Q: What does PBEsol ΔSCF on r2SCAN+rVV10 geometries give for a surface Ru atom (bonded to 9 Ru, and to S of the adsorbate; level with the adsorbate-free surface's top heavy atom; one of 2 alike) beside reacted HexSH (split into C6H13S (on Ru) and H (on Ru)) on uncovered (0001) face of ruthenium (coverage 0.99 per nm²) (remark: its lab check passed, but had no case like this; other products may be lower)?
A: The Fermi-referenced Ru 3d5/2 XPS binding energy calibrated to a single measured peak is 279.73 eV and the Ru 3d5/2 core-level shift with respect to the substrate line is -0.26 eV.